Calculated properties

With rev-vdW-DF2, we obtain for H2 on Mo(110) with preadsorbed ethylbenzene (1.1 molecules/nm²) (1.75 nm² cell, PhEt: ethylbenzene) (remark: this method missed its lab check on clean surfaces; it may split as it lands) a ΔE_ads (negative for stable adsorption) of -0.39 eV.
Calculations on Ge on Al's site next to a vacancy of Al in Al (Fm-3m) (in the lowest form on its migration path) with r2SCAN (remark: the same calculation in PBEsol missed its lab check) yield an algebraically smallest eigenvalue of P_ij, the elastic dipole tensor (positive if the crystal expands) of -1.8 eV, a second-largest principal component of the elastic dipole tensor (positive if the defect expands the lattice) of -1.6 eV and an elastic dipole tensor, max. principal value (> 0 for expansion) of -1.2 eV.